Formula, System, Method, Remark, Result
bare W(110), "reaction Hf(NMe2)4 → Hf(NMe2)3* + NMe2* (Hf(NMe2)4 = tetrakis(dimethylamido)hafnium) at a full inhibitor layer of acetone (bound by acetone → C3H5O* + ½ H2; 4.7 per nm²), less one molecule per cell,, 1.48 nm² cell", optB88-vdW//r2SCAN+rVV10, "not checked against measurements; from a constrained structure, not a true saddle", "transition-state energy referenced to the reactants at infinite separation -0.01 eV; transition-state energy relative to the adsorbed state 1.09 eV; shift of the transition-state energy by the inhibitor, inhibited less uninhibited surface, each at its best site 2.95 eV"
clean Cu(111) surface, "reaction [C4H9S]* + SiH2(NEt2)2 → NEt2* + [C4H9S]SiH2(NEt2) (SiH2(NEt2)2 = bis(diethylamino)silane) at a full inhibitor layer of butanethiol (bound by BuSH → C4H9S* + ½ H2; 6.1 per nm²), 1.48 nm² cell", rev-vdW-DF2//r2SCAN+rVV10, "not checked against measurements; a surface atom is drawn up, over an unknown barrier; from a constrained structure, not a true saddle", transition-state energy referenced to the reactants at infinite separation 2.79 eV; transition-state energy relative to the adsorbed state 3.23 eV